Simulation summary

Q: What does r²SCAN give for tetragonal GeSiC2 (P-4m2)?
A: The average volume per atom is 11 Å³/atom.

Task: estimate the HSE result for monoclinic NO2B2F7 (C2/c).
Answer: computed bandgap energy 6.2 eV

Q: What does ensemble Monte Carlo (on r2SCAN's valleys corrected by HSE06) give for GaP (bands: hse06, direction: fastest, kelvin: 300, field: 100, length: 50)?
A: The peak electron drift velocity is 1.03 10⁷ cm/s, the field E at which electron v_d reaches 90% of v_max is 58 kV/cm, the percentage fall in electron velocity from its maximum on doubling the field is 13 %, the electron drift velocity at 100 kV/cm is 1.03 10⁷ cm/s, the electron ⟨E⟩ at 100 kV/cm is 0.187 eV and the average electron transit velocity for the first 50 nm traveled in a 100 kV/cm field is 1.16 10⁷ cm/s.

Q: What does r²SCAN give for hexagonal ReCoN2 (P63/mmc)?
A: The D_calc is 11.88 g/cm³, the E_compound − E_competing phases is 112 meV/atom, the cohesive energy (E_coh) is 5.39 eV atom⁻¹ and the density of states at the Fermi energy is 0.29 per eV per atom.

Q: What does r²SCAN give for rhombohedral Al2C3N6 (R-3c)?
A: The E_form is -0.5 eV atom⁻¹.

Q: What does Eliashberg theory (on r2SCAN's linear response, with PBEsol's spin-orbit correction) give for ScPt2Al (P63/mmc) (spin-orbit: if heavy)?
A: The isotropic Eliashberg T_c is 0.7 K, the anisotropic Eliashberg Tc with the r2SCAN functional (incl. SOC correction, if any) is 1.1 K, the electron-phonon coupling constant λ is 0.47, the α²F-weighted log-average phonon energy from r2SCAN, including any correction for SOC is 14.8 meV, the Sommerfeld coefficient γ (r2SCAN, SOC-corrected where applicable) is 8.75 mJ/(mol K²) and the London magnetic penetration depth of the defect-free crystal (r2SCAN plus any SOC correction) is 55 nm.

Task: estimate the r²SCAN result for monoclinic TiO2 (C2/m).
Answer: E_form -3.3 eV atom⁻¹
Experiment gives TiO2 (phase not stated) a formation enthalpy of -944.7 kJ/mol, or -3.264 eV/atom (298 K).

Q: What does HSE06, of the electrons alone, at long wavelengths give for defect pyrochlore NbTlO3?
A: The optical anisotropy Δn is 0.000 and the index of refraction (n) is 2.524.

Q: What does GGA-PBEsol give for orthorhombic NbGe (Pnma)?
A: The E_form is -0.3 eV atom⁻¹.

Task: estimate the Boltzmann equation in PET-MAD, on a structure that the potential relaxed and DFT didn't result for orthorhombic GaIn3LiP3TeS (Imm2) (temperature: 300).
Answer: isotropic average of the lattice thermal conductivity κ_l at 300 K from MLP-based BTE calculations 15.52 W/(m K), lattice thermal conductivity along the most conductive direction at 300 K from the Boltzmann transport equation with a machine-learned potential 20.73 W/(m K), lowest principal lattice thermal conductivity (LTC) at 300 K from a phonon BTE calculation with a machine learning potential (MLP) 6.17 W/(m K), ratio of maximum to minimum directional lattice thermal conductivity at 300 K from the Boltzmann transport equation with a machine learning interatomic potential 3.36, MLIP-BTE average κ_lat at 300 K with no isotope scattering 16.09 W/(m K) and mean frequency-normalised phonon linewidth at 300 K from MLIP-based Boltzmann transport 0.54 %

Q: What does r2SCAN+rVV10 give for the (10-16) surface of NiPtS2Br2 (P-3m1)?
A: The γ_surf is 0.8 J m⁻².

Q: What does strained cells' levels (r2SCAN, without spin-orbit coupling) give for tetragonal HgCu2SiTe4 (I-4)?
A: The deformation potential constant for holes is 2.7 eV.

Task: estimate the r²SCAN result for MgGa2SnN4 (Pmn21).
Answer: computed bandgap energy 1.8 eV

Q: What does r²SCAN give for a (02-21) slab of rhombohedral Ta3N (R-3c)?
A: The γ_surf is 2.9 J m⁻².

Task: estimate the r²SCAN result for monoclinic Zr5HfC6 (C2/m).
Answer: net magnetic moment μ 0.0 Bohr magnetons per atom

Task: estimate the GGA-PBEsol result for Li2PtGe2 (R-3m).
Answer: computed bandgap energy 0.0 eV

Q: What does r²SCAN give for a (110) slab of cubic perovskite BaLiH3?
A: The E_vac − E_VBM is 5.1 eV.

Q: What does HSE give for orthorhombic ZnMgTe2 (Pna21) (temperature: 300)?
A: The maximum directional lattice thermal conductivity κ_lat at T = 300 K (BTE with HSE06 force constants) is 11.50 W/(m K), the mean phonon thermal conductivity κ_ph at 300 K for isotopically pure material (Boltzmann transport, HSE06) is 10.61 W/(m K), the relative contribution of four-phonon processes to the scattering of heat-carrying modes at 300 K, from the Boltzmann transport equation with HSE06 is 17.3 %, the cutoff MFP giving half of the total lattice thermal conductivity at 300 K by the BTE with the HSE06 hybrid functional is 307.7 nm, the lattice contribution to the a-axis thermal conductivity at 300 K (HSE06 + BTE) is 9.55 W/(m K) and the HSE06-BTE κ_l ∥ b at 300 K is 9.92 W/(m K).

Task: estimate the r2SCAN+rVV10 result for orthorhombic BiHgCaNaKP (Pmc21).
Answer: average volume per atom 27 Å³/atom

Q: What does r²SCAN give for Mo4SiO8 (F-43m) (temperature: 300)?
A: The phonon thermal conductivity κ_ph in the direction where it is highest, from the Boltzmann equation with r2SCAN at 300 K is 31.25 W/(m K), the mean κ_lat at 300 K with no phonon–isotope scattering (r2SCAN phonon BTE) is 33.00 W/(m K), the four-phonon scattering fraction for heat-carrying modes at 300 K from the Boltzmann transport equation with r2SCAN is 2.7 %, the r2SCAN BTE mean free path Λ_50 at 50% thermal conductivity accumulation at 300 K is 235.5 nm, the κ_lat along the a axis at 300 K from the phonon Boltzmann equation in r2SCAN is 31.25 W/(m K) and the lattice thermal cond. κ_latt ∥ b (T = 300 K, r2SCAN, Boltzmann eq.) is 31.25 W/(m K).

Q: What does r²SCAN give for the (100) surface of Sr2Al (C2/m)?
A: The work function φ is 2.7 eV.

Task: estimate the r²SCAN result for LiTi5C4O2 (P-3m1) (spin-orbit: if heavy).
Answer: ρ(300 K) for 8 nm × 8 nm wire (r2SCAN, SOC-corrected where applicable) 24.9 μΩ·cm

Task: estimate the r2SCAN+rVV10 result for cubic PtHfSb (F-43m).
Answer: D_calc 12.69 g/cm³, E_compound − E_competing phases 211 meV/atom, cohesive energy (E_coh) 5.92 eV atom⁻¹ and density of states at the Fermi energy 0.86 per eV per atom

Task: estimate the HSE result for cubic Hg3As2Se6 (I-43m).
Answer: computed minimum direct band gap 2.17 eV and computed band gap including spin-orbit coupling 2.17 eV